r2SCAN with a full core hole gives an O atom (neighbours Ga at 1.84 Å (which has 4 O), Zn at 1.98 Å (4 O), In at 2.11 Å (5 O); 3.14 Å from the defect) at an O vacancy (charge +2; the missing O was bonded to 2 In and 1 Ga; nearest metals In at 2.2 Å, Ga at 2.3 Å, Zn at 2.8 Å and In at 3.3 Å) in underdense amorphous InGaZnO₄ of density 4.75 g/cm³ (smeared by 1 eV, energy axis anchored to the peak position measured for ZnO) (remark: such values missed their lab check; a learned potential made the glass; includes a lasting rearrangement of the glass) a leading-edge position of the O K-edge XAS at σ_abs = 0.25 Mb of 531.83 eV, an O K-edge absorption centroid position in the 528–548 eV window of 538.28 eV, an O K-edge XANES peak energy (peak 1 of 3) of 533.6 eV, an O K-edge absorption peak energy (2nd of 3 peaks) of 535.7 eV and an O K-edge photoabsorption peak location (no. 3 of 3) of 538.6 eV.